DFT results

| formula | symmetry | functional | net magnetization [μB/atom] |
|---|---|---|---|
| Ag1 As1 Si1 Te1 | No. 29 | DFT-r2SCAN | 0.00 |
| Cs1 In1 Se2 | No. 140 | r²SCAN+rVV10 | 0.00 |
| 1T-titanium ditelluride | No. 164 | r²SCAN+D3 | 0.00 |
| Mg2PdGa | F-43m | DFT-r2SCAN | 0.00 |